[r²SCAN] MnAlO3(OH) (Pm): calculated bandgap energy = 1.83 eV
[r²SCAN] CoGe (Pnma), no spin: volume = 12.8 A^3/atom
[r²SCAN] CaMn₂GeN₄ (P1): volume = 11.4 A^3/atom
[r²SCAN] Sc₃PtZn₂ (202̄1) (P3̄m1): γ_surf = 1.47 J m⁻²
[HSE06] Al₆TcO₁₂ (R3̄): volume = 8.8 A^3/atom
[r²SCAN] YIrB (P2₁2₁2₁): heat of formation = -0.84 eV atom⁻¹
[r²SCAN+rVV10] BiSc₂AlTe₅ (P3m1): heat of formation = -0.91 eV atom⁻¹
[PBEsol] HfCuIn (F4̄3m): calculated bandgap energy = 0.00 eV
[r²SCAN] ordered Ga₀.₂Al₀.₈N (Cc): heat of formation = -1.43 eV atom⁻¹
[r²SCAN, quasi-harmonic to first order] ThScAu₂InSn (P4̄m2): mean linear thermal expansion coefficient at 300 K from r2SCAN = 10.0 ppm/K, average linear thermal expansion coefficient from 300 to 1000 K calculated with r2SCAN = 10.3 ppm/K, mode-averaged Grüneisen parameter at 300 K calculated with the r²SCAN functional = 1.77, isochoric temperature derivative of pressure at 300 K from r2SCAN = 2.83 MPa/K
[HSE06] Sc₂Zr₄O₈Se₂S (P3m1): calculated bandgap energy = 1.83 eV
[r²SCAN] Rb3Cd4P2F5 (I4/mmm): theoretical density = 5.33 g/cm^3, energy relative to the most stable decomposition products = 50 meV atom⁻¹, cohesive energy = 3.06 eV atom⁻¹
[r²SCAN+rVV10] AlTiSe₃ (P2₁/m) (remark: the magnetic order is undecided): net spin moment = 0.20 μ_B/atom
[r²SCAN+U] AgHfVO₅ (Pna2₁), non-spin-polarized: heat of formation = -2.49 eV atom⁻¹
[r²SCAN] Fe₄Rh₃Ir₉ (111) (P4/mmm): γ_surf = 2.92 J m⁻²
[r²SCAN] Li₃Be₂(PO₄)F₄ (R3): net spin moment = 0.00 μ_B/atom
[r²SCAN+DMFT at 600 K with a fixed double counting, paramagnetic] V₃Mn₃Fe₄Si₂C₂ (F4̄3m), double counting: fixed, bands: r2scan, kelvin: 600: paramagnetic DMFT band gap = 0.0 eV
[r²SCAN] W7Ge (P4/mmm): volume = 15.7 A^3/atom
[r²SCAN+rVV10] CsInO₂ (I4̄2d): shear modulus = 18 GPa, elastic modulus = 49 GPa
[PBEsol+DMFT at 600 K with a fixed double counting, paramagnetic] LaNi₂Pt₃ (P6/mmm), double counting: fixed, kelvin: 600: paramagnetic DMFT band gap = 0.0 eV, DFT+DMFT mass enhancement factor = 1.30, linear specific-heat coefficient γ (DMFT, per f.u.) = 15.6 mJ/(mol K²), largest screened local moment along one axis from paramagnetic DMFT = 0.20 μ_B, largest unscreened (instantaneous) local moment along one axis within DMFT = 1.04 μ_B
[r²SCAN] CdUO4 (Cmmm), no spin: calculated bandgap energy = 2.20 eV
[r²SCAN+rVV10] ScAs₃S₆ (C2/m): theoretical density = 3.31 g/cm^3, energy relative to the most stable decomposition products = 85 meV atom⁻¹, cohesive energy = 3.78 eV atom⁻¹
[r²SCAN] DyZr₃N₂ (Pmma): heat of formation = -1.31 eV atom⁻¹
[r²SCAN] RbSrLuTeO₆ (F4̄3m): heat of formation = -2.48 eV atom⁻¹